Simulation summary

1. zincblende SiC, native C interstitial, spin magnetic moments of 0 and 1 μB in charge states +2 and +1, respectively: HISS (remark: such values missed their lab check) emission FWHM at 0 K for hole capture in charge state +1 0.47 eV